{"compound": "TiO2 (α-PbO2 prototype, 8 f.u.) with 1 Al-for-Ti and 1 P-for-Ti substitutions", "system": "lowest arrangement found, stress-free, space group C2", "method": "r²SCAN+rVV10", "remark": "not checked against measurements; the α-PbO2-type cell's phonons weren't tested", "shortest lattice constant [Å]": 4.452, "middle lattice constant [Å]": 4.798, "longest lattice constant [Å]": 5.361, "volume per formula unit [Å³]": 28.63, "largest displacement from an ideal site [Å]": 0.23}
{"compound": "anatase TiO2:Ge (5 Ge_Ti per 8 f.u.)", "system": "one quasi-random cell, stress-free, space group P2", "method": "r²SCAN+rVV10", "remark": "not checked against measurements", "shortest lattice constant [Å]": 3.724, "middle lattice constant [Å]": 3.724, "longest lattice constant [Å]": 9.286, "volume per formula unit [Å³]": 32.20, "largest displacement from an ideal site [Å]": 0.06}
{"compound": "α-PbO2-type TiO2 with 1 Ba substituted for Ti and 1 O vacancy per 8 formula units", "system": "lowest arrangement found, stress-free, space group P1", "method": "r²SCAN+rVV10", "remark": "not checked against measurements; the α-PbO2-type cell is probably only metastable; the α-PbO2-type cell is partly reconstructed; the α-PbO2-type cell's phonons weren't tested", "shortest lattice constant [Å]": 4.602, "middle lattice constant [Å]": 5.066, "longest lattice constant [Å]": 5.506, "volume per formula unit [Å³]": 32.08, "largest displacement from an ideal site [Å]": 0.84}
{"compound": "anatase cell of 8 TiO2 units with aluminum replacing 2 of the titanium atoms and 2 Li in the interstices", "system": "lowest arrangement found, stress-free, space group P-4m2", "method": "r²SCAN+rVV10", "remark": "not checked against measurements", "shortest lattice constant [Å]": 3.783, "middle lattice constant [Å]": 3.783, "longest lattice constant [Å]": 9.324, "volume per formula unit [Å³]": 33.36, "largest displacement from an ideal site [Å]": 0.09}
{"compound": "α-PbO2-type TiO2 with 1 Zn for Ti and 1 O vacancy in 16 formula units", "system": "lowest arrangement found, stress-free, space group P1", "method": "r²SCAN+rVV10", "remark": "not checked against measurements; the α-PbO2-type cell's phonons weren't tested", "shortest lattice constant [Å]": 4.537, "middle lattice constant [Å]": 4.910, "longest lattice constant [Å]": 5.503, "volume per formula unit [Å³]": 30.64, "largest displacement from an ideal site [Å]": 0.30}
{"compound": "TiO2 (α-PbO2 prototype, 12 f.u.) with 4 Mg-for-Ti and 8 Ta-for-Ti substitutions", "system": "lowest arrangement found, stress-free, space group P-1", "method": "r²SCAN+rVV10", "remark": "not checked against measurements; the α-PbO2-type cell's phonons weren't tested", "shortest lattice constant [Å]": 4.689, "middle lattice constant [Å]": 5.059, "longest lattice constant [Å]": 5.660, "volume per formula unit [Å³]": 33.56, "largest displacement from an ideal site [Å]": 0.15}
{"compound": "α-PbO2-type TiO2 with 2 Dy substituted for Ti and 1 O vacancy per 12 formula units", "system": "lowest arrangement found, stress-free, space group P1", "method": "r²SCAN+rVV10", "remark": "not checked against measurements; the α-PbO2-type cell is partly reconstructed; the α-PbO2-type cell's phonons weren't tested", "shortest lattice constant [Å]": 4.645, "middle lattice constant [Å]": 5.031, "longest lattice constant [Å]": 5.578, "volume per formula unit [Å³]": 32.54, "largest displacement from an ideal site [Å]": 0.72}
{"compound": "TiO2 (anatase, 8 f.u.) with Ti partially replaced by 2 Al and 2 Sb", "system": "lowest arrangement found, stress-free, space group C2/m", "method": "r²SCAN+rVV10", "remark": "not checked against measurements", "shortest lattice constant [Å]": 3.751, "middle lattice constant [Å]": 3.788, "longest lattice constant [Å]": 9.584, "volume per formula unit [Å³]": 34.04, "largest displacement from an ideal site [Å]": 0.07}
{"compound": "TiO2 (anatase, 8 f.u.) with Ti partially replaced by 1 Y and 1 V", "system": "lowest arrangement found, stress-free, space group Cm", "method": "r²SCAN+rVV10", "remark": "not checked against measurements", "shortest lattice constant [Å]": 3.695, "middle lattice constant [Å]": 3.828, "longest lattice constant [Å]": 10.224, "volume per formula unit [Å³]": 36.16, "largest displacement from an ideal site [Å]": 0.59}
{"compound": "α-PbO2 phase of TiO2 with 1 Sr substituting for Ti and 2 F for O per 16-formula-unit cell", "system": "lowest arrangement found, stress-free, space group C2", "method": "r²SCAN+rVV10", "remark": "not checked against measurements; the α-PbO2-type cell is partly reconstructed; the α-PbO2-type cell's phonons weren't tested", "shortest lattice constant [Å]": 4.583, "middle lattice constant [Å]": 4.969, "longest lattice constant [Å]": 5.539, "volume per formula unit [Å³]": 31.53, "largest displacement from an ideal site [Å]": 0.45}
{"compound": "brookite TiO2 with 4 Zr for Ti in 8 formula units", "system": "one quasi-random cell, stress-free, space group P1", "method": "r²SCAN+rVV10", "remark": "not checked against measurements; the brookite cell is partly reconstructed; the brookite cell's phonons weren't tested", "shortest lattice constant [Å]": 5.207, "middle lattice constant [Å]": 5.372, "longest lattice constant [Å]": 9.859, "volume per formula unit [Å³]": 34.36, "largest displacement from an ideal site [Å]": 0.78}
{"compound": "anatase TiO2 supercell of 12 formula units with 2 Ti replaced by Sc and 1 O vacancy", "system": "lowest arrangement found, stress-free, space group P1", "method": "r²SCAN+rVV10", "remark": "not checked against measurements", "shortest lattice constant [Å]": 3.767, "middle lattice constant [Å]": 3.855, "longest lattice constant [Å]": 9.811, "volume per formula unit [Å³]": 35.62, "largest displacement from an ideal site [Å]": 0.71}
{"compound": "TiO2 (anatase, 16 f.u.) with Ti partially replaced by 1 Al and 1 P", "system": "lowest arrangement found, stress-free, space group P1", "method": "r²SCAN+rVV10", "remark": "not checked against measurements", "shortest lattice constant [Å]": 3.714, "middle lattice constant [Å]": 3.795, "longest lattice constant [Å]": 9.618, "volume per formula unit [Å³]": 33.89, "largest displacement from an ideal site [Å]": 0.63}
{"compound": "4H hexagonal SmScO3", "system": "stress-free, space group P31c", "method": "r²SCAN+rVV10", "remark": "not checked against measurements; the 4H hexagonal cell's phonons weren't tested", "shortest lattice constant [Å]": 5.626, "middle lattice constant [Å]": 5.626, "longest lattice constant [Å]": 9.982, "volume per formula unit [Å³]": 68.40, "largest displacement from an ideal site [Å]": 1.05}
{"compound": "α-PbO2-type TiO2 with 1 Hf substituted for Ti per 8 formula units", "system": "stress-free, space group C2", "method": "r²SCAN+rVV10", "remark": "not checked against measurements; the α-PbO2-type cell's phonons weren't tested", "shortest lattice constant [Å]": 4.589, "middle lattice constant [Å]": 4.920, "longest lattice constant [Å]": 5.526, "volume per formula unit [Å³]": 31.19, "largest displacement from an ideal site [Å]": 0.16}
{"compound": "NaTaO3 (4H)", "system": "stress-free, space group Cc", "method": "r²SCAN+rVV10", "remark": "not checked against measurements; the 4H hexagonal cell's phonons weren't tested", "shortest lattice constant [Å]": 5.557, "middle lattice constant [Å]": 5.592, "longest lattice constant [Å]": 9.607, "volume per formula unit [Å³]": 64.77, "largest displacement from an ideal site [Å]": 1.19}
{"compound": "brookite SnO2", "system": "stress-free, space group Pbca", "method": "r²SCAN+rVV10", "remark": "not checked against measurements; the brookite cell's phonons weren't tested", "shortest lattice constant [Å]": 5.471, "middle lattice constant [Å]": 5.730, "longest lattice constant [Å]": 9.614, "volume per formula unit [Å³]": 37.67, "largest displacement from an ideal site [Å]": 0.08}
{"compound": "α-PbO2 phase of TiO2 with 2 Sc substituting for Ti and 2 F for O per 8-formula-unit cell", "system": "lowest arrangement found, stress-free, space group P-1", "method": "r²SCAN+rVV10", "remark": "not checked against measurements; the α-PbO2-type cell's phonons weren't tested", "shortest lattice constant [Å]": 4.611, "middle lattice constant [Å]": 5.002, "longest lattice constant [Å]": 5.506, "volume per formula unit [Å³]": 31.73, "largest displacement from an ideal site [Å]": 0.30}
{"compound": "anatase TiO2 with 2 Ga for Ti and 1 O vacancy in 16 formula units", "system": "lowest arrangement found, stress-free, space group P2/m", "method": "r²SCAN+rVV10", "remark": "not checked against measurements", "shortest lattice constant [Å]": 3.734, "middle lattice constant [Å]": 3.809, "longest lattice constant [Å]": 9.708, "volume per formula unit [Å³]": 34.52, "largest displacement from an ideal site [Å]": 1.21}
{"compound": "16-formula-unit brookite TiO2 cell containing 2 Sc in place of Ti and 1 vacant O site", "system": "lowest arrangement found, stress-free, space group P1", "method": "r²SCAN+rVV10", "remark": "not checked against measurements; the brookite cell's phonons weren't tested", "shortest lattice constant [Å]": 5.180, "middle lattice constant [Å]": 5.499, "longest lattice constant [Å]": 9.282, "volume per formula unit [Å³]": 33.05, "largest displacement from an ideal site [Å]": 0.39}
{"compound": "AgTaO3 (ilmenite type)", "system": "stress-free, space group P-1", "method": "r²SCAN+rVV10", "remark": "not checked against measurements; the ilmenite-type cell's phonons weren't tested", "shortest lattice constant [Å]": 5.348, "middle lattice constant [Å]": 5.348, "longest lattice constant [Å]": 16.216, "volume per formula unit [Å³]": 66.93, "largest displacement from an ideal site [Å]": 0.10}
{"compound": "α-PbO2-type TiO2 with 1 Pb for Ti and 1 O vacancy in 8 formula units", "system": "lowest arrangement found, stress-free, space group P1", "method": "r²SCAN+rVV10", "remark": "not checked against measurements; the α-PbO2-type cell is partly reconstructed; the α-PbO2-type cell's phonons weren't tested", "shortest lattice constant [Å]": 4.654, "middle lattice constant [Å]": 5.044, "longest lattice constant [Å]": 5.472, "volume per formula unit [Å³]": 32.05, "largest displacement from an ideal site [Å]": 1.17}
{"compound": "TiO2 (brookite, 6 Zr in place of Ti per 8 f.u. cell)", "system": "one quasi-random cell, stress-free, space group Pc", "method": "r²SCAN+rVV10", "remark": "not checked against measurements; the brookite cell is probably only metastable; the brookite cell's phonons weren't tested", "shortest lattice constant [Å]": 5.424, "middle lattice constant [Å]": 5.680, "longest lattice constant [Å]": 9.797, "volume per formula unit [Å³]": 37.73, "largest displacement from an ideal site [Å]": 0.17}
{"compound": "anatase cell of 8 TiO2 units with zinc replacing 1 of the titanium atoms and 2 H in the interstices", "system": "lowest arrangement found, stress-free, space group P1", "method": "r²SCAN+rVV10", "remark": "not checked against measurements", "shortest lattice constant [Å]": 3.767, "middle lattice constant [Å]": 3.768, "longest lattice constant [Å]": 9.667, "volume per formula unit [Å³]": 34.30, "largest displacement from an ideal site [Å]": 0.59}
{"compound": "SrHfO3 (ilmenite type)", "system": "stress-free, space group R-3", "method": "r²SCAN+rVV10", "remark": "not checked against measurements; the ilmenite-type cell's phonons weren't tested", "shortest lattice constant [Å]": 5.634, "middle lattice constant [Å]": 5.634, "longest lattice constant [Å]": 15.973, "volume per formula unit [Å³]": 73.19, "largest displacement from an ideal site [Å]": 0.11}
{"compound": "TiO2 (anatase, 8 f.u.) with Ti partially replaced by 4 Al and 4 Ta", "system": "lowest arrangement found, stress-free, space group P2/c", "method": "r²SCAN+rVV10", "remark": "not checked against measurements", "shortest lattice constant [Å]": 3.763, "middle lattice constant [Å]": 3.763, "longest lattice constant [Å]": 9.574, "volume per formula unit [Å³]": 33.90, "largest displacement from an ideal site [Å]": 0.10}
{"compound": "TiO2 (α-PbO2 prototype, 8 f.u.) with 1 Gd-for-Ti and 1 Ta-for-Ti substitutions", "system": "lowest arrangement found, stress-free, space group P1", "method": "r²SCAN+rVV10", "remark": "not checked against measurements; the α-PbO2-type cell is partly reconstructed; the α-PbO2-type cell's phonons weren't tested", "shortest lattice constant [Å]": 4.645, "middle lattice constant [Å]": 4.986, "longest lattice constant [Å]": 5.430, "volume per formula unit [Å³]": 31.37, "largest displacement from an ideal site [Å]": 0.72}
{"compound": "TiO2 anatase", "system": "stress-free, space group I41/amd", "method": "r²SCAN+rVV10", "remark": "not checked against measurements", "shortest lattice constant [Å]": 3.775, "middle lattice constant [Å]": 3.775, "longest lattice constant [Å]": 9.528, "volume per formula unit [Å³]": 33.94, "largest displacement from an ideal site [Å]": 0.00}